Computed values

isolated slab with 6 metal-atom layers built from bulk P21/c HfO2 in the (001) orientation, 2×1 cell, bare, doped with 1 N for O and 1 F for O per 53 Å² cell, dopants in the second cation layer | r²SCAN+rVV10 (remark: not checked against measurements) | shortest N–F distance: 3.74 Å | mean Δ(bond vector) far from dopants: 0.01 Å